Calculated properties

| crystal | symmetry | system | method | remark | result |
|---|---|---|---|---|---|
| PbSi5Ge6 | P3m1 | - | MS2 | - | electronic density of states near the Fermi level (within about 0.4 eV) 0.140 states/eV per atom |
| Cs2SnCl5Br | I4mm, #107 | on the lattice of Cs2GeCl5Br | PBEsol | - | K0 15 GPa |
| Ta2GaSe2 | R-3m, #166 | - | rev-vdW-DF2 | - | cell volume per atom 19.6 Å3/atom |
| Nb4W5Ta | P4/mmm | - | PBEsol | - | electronic density of states near the Fermi level (within about 0.2 eV) 0.643 states/eV per atom |
| MnFe | C2/m, #12 | - | MEAM (force field) | - | cell volume per atom 12.1 Å3/atom |
| Sn3Mn3Se2Te4 | P3m1, #156 | - | vdW-DF | - | electronic density of states near the Fermi level (within about 0.4 eV) 0.431 states/eV per atom; spin polarization ratio near the Fermi energy -28.92 %; largest local spin magnetic moment μ_spin 4.631 Bohr magnetons |
| Al2Te3 | I41md | - | r2SCAN+D3(BJ) | - | directional harmonic mean hole mass ⟨1/mh*⟩⁻¹ 0.422 m_e |
| CrRu3 | Pm-3m | - | LAK | - | cell volume per atom 13.6 Å3/atom |
| ZrNCl (zirconium nitride chloride) | P4/nmm, #129 | - | HSE06 | doubtful: it includes the strain energy of another functional's geometry | enthalpy of formation -1.80 eV atom⁻¹ |
| VSiP | P4/nmm, #129 | - | GAM | - | enthalpy of formation -0.60 eV atom⁻¹ |
| CBr3F3Ge | C2/m, #12 | at 2 GPa | HSE06+BSE | - | binding energy of the first direct exciton 1.583 eV; lowest dipole-allowed exciton energy 3.471 eV; BSE refractive index at 589 nm 1.873 |
| HoTeH | P-6m2 | - | BEEF-vdW | not the ground state | electronic density of states near the Fermi level (within about 0.2 eV) 2.072 states/eV per atom; mean magnitude of the group velocity on the Fermi surface 0.693 10⁵ m/s; spin polarization ratio near the Fermi energy -77.06 %; largest local spin magnetic moment μ_spin 3.580 Bohr magnetons |
| Nb2Ni3 | I4/mmm, #139 | - | PBEsol | - | enthalpy of formation -0.15 eV atom⁻¹ |
| Ti2FeGa | F-43m, #216 | on the lattice of Mn2FeGa | PBEsol | - | K0 307 GPa |
| ordered Ge1.5Si1.5N4 | R3, #146 | +3% uniaxial strain along [0001], other dimensions held | LC-ωPBE | - | theoretical electronic band gap 10.10 eV |
| Cr2TiW2N5 | P3m1, #156 | - | PBEsol | - | cell volume per atom 9.1 Å3/atom |